Computed values

Q: What does GGA-PBEsol give for lutetium scandate (LuScO3) (P3m1)?
A: The volume is 11.5 Å³/atom.